amorphous InGaZnO_x (In/Ga/Zn molar ratio 2/1/1), O atom (bonded to 1 In, 1 Ga and 1 Zn; 3.74 Å from the defect) at interstitial H (charge +1; as a hydroxyl; nearest metals In at 2.6 Å, In at 2.7 Å, In at 2.7 Å, Zn at 2.8 Å and Ga at 3.2 Å) by HSE06 on r2SCAN geometries (remark: such values missed their lab check; a learned potential made the glass) → ¹⁷O quadrupole coupling C_Q (eQV_zz/h) 5.33 MHz